Calculated properties

crystal, symmetry, case, theory, remark, result
SnSi4C5, "R3m, No. 160", -, revPBE, -, direction-averaged hole mass mh (harmonic mean) 0.612 mₑ
SnSi5C6, "P3m1, No. 156", -2.4% biaxial strain parallel to (10-10), GFN1-xTB (tight binding), -, direction-averaged hole mass mh (harmonic mean) 1.207 mₑ; strain energy 18.86 meV/atom; average in-plane stress (tensile positive) -11.17 GPa
Zn5S3Se2, "I-4m2, No. 119", -, DFT-PBEsol, -, direction-averaged hole mass mh (harmonic mean) 0.323 mₑ; arithmetic mean of the Voigt and Reuss shear moduli 32.08 GPa; Hill Young's modulus EH 83.94 GPa; C11 124.8 GPa; C12 34.94 GPa
beta-quartz silica, -, -, PBE+D3, doubtful, direction-averaged hole mass mh (harmonic mean) 3.010 mₑ
Zr3Si5C8, P3m1, +2% uniaxial strain along [0001], DFT-PBE, -, "direction-averaged hole mass mh (harmonic mean) 0.370 mₑ; strain energy 5.161 meV/atom; σ (uniaxial, tension positive) 6.585 GPa"
FeTeSe, "Pmn2_1, No. 31", -, AM05, doubtful: the gap is so narrow that the bands may be inverted, direction-averaged hole mass mh (harmonic mean) 0.519 mₑ
MgZn3O4, "Pmm2, No. 25", -0.8% [100] uniaxial strain, DFT-r2SCAN, doubtful, direction-averaged hole mass mh (harmonic mean) 0.728 mₑ
TiSi6C7, R3m, -0.75% uniaxial strain along [0001], rSCAN, -, direction-averaged hole mass mh (harmonic mean) 0.791 mₑ
lanthanum niobate (LaNbO4), "Cmmm, No. 65", -, DFT-PBE, -, direction-averaged hole mass mh (harmonic mean) 1.296 mₑ
MgLaScO4, "I4mm, No. 107", -, SCAN, doubtful, direction-averaged hole mass mh (harmonic mean) 2.529 mₑ
Na2MnF6, "Fm-3m, No. 225", -, DFT-PBEsol, doubtful, direction-averaged hole mass mh (harmonic mean) 4.509 mₑ
LuScSi2O7, "C2, No. 5", +1.6% biaxial strain parallel to (010), DFT-PBEsol, doubtful, direction-averaged hole mass mh (harmonic mean) 2.117 mₑ
Mg2ZnO3, "C2/m, No. 12", -3% biaxial strain parallel to (001), DFT-PBEsol, doubtful, direction-averaged hole mass mh (harmonic mean) 1.465 mₑ
SnGe3Si2N8, "Pm, No. 6", +4.5% shear deformation between [001] and [010], DFT-PBEsol, doubtful, direction-averaged hole mass mh (harmonic mean) 1.811 mₑ
cubic perovskite calcium hafnate, -, at 8 GPa, DFT-PBE, doubtful, direction-averaged hole mass mh (harmonic mean) 1.266 mₑ
GeO, Pmn21, -, DFT (LDA), -, direction-averaged hole mass mh (harmonic mean) 0.422 mₑ